DFT results

* cubic double perovskite Sr2NiIrO6: r2SCAN+U field gradient Vzz (Sr) 0.188 ×10²¹ V/m², field gradient's asymmetry (Sr) 0.00, quadrupole coupling size (Sr) 1.38 MHz, highest NQR line (Sr) 0.231 MHz, field gradient Vzz (Ni) -0.145 ×10²¹ V/m², field gradient's asymmetry (Ni) 0.00